Calculated properties

Task: estimate the r2SCAN+rVV10 result for BN (boron nitride) in P63/mmc, #194 (layered hexagonal structure, uniaxial tension along [10-10], other stresses relaxed).
Answer: B-N bond length (most elongated bond of this type) under a tensile strain of 0% 1.443 Å, B-N bond length (most elongated bond of this type) under a tensile strain of 1% 1.454 Å, B-N bond length (most elongated bond of this type) under a tensile strain of 2.5% 1.471 Å, B-N bond length (most elongated bond of this type) under a tensile strain of 5% 1.505 Å, B-N bond length (most elongated bond of this type) under a tensile strain of 7.5% 1.541 Å and B-N bond length (most elongated bond of this type) under a tensile strain of 10% 1.584 Å